First-principles data

Compound, System, Theory, Remark, Electronic energy of the fourth transition state relative to the separated reactants (Si-N breaks and H transfer) [kJ/mol], Electronic energy of the product complex relative to the separated reactants [kJ/mol]
hydrolysis of the Si–N bond in the silicon nitride cluster model SiF3-NHSi(NH2)3 by water in aqueous solution, "microsolvated by 3 additional waters, in pure water, associative channel", ωB97M-V/SMD//B3LYP-D4, this method missed its lab check, -49.3, -125.3